r2SCAN+rVV10 predicts that the LuIr2 (110)/cubic CdS (110) interface has a shortest distance across of 2.27 Å and an interface dipole of -0.0708 eV.
r2SCAN+rVV10 predicts that the NiGe (011)/BaMg2Sb2 (0001) interface (remark: this method failed a lab check: work of separation) has a work of separation of 1.15 J/m².
r2SCAN+rVV10 with HSE06 band edges predicts that I41/amd HfSiO4(101) on Cmcm NaAlF4(010) has a valence offset (film less substrate) of 3.12 eV and a conduction offset (film less substrate) of 1.12 eV.
r²SCAN predicts that cubic perovskite RbTaO3 has a bulk modulus of 205 GPa.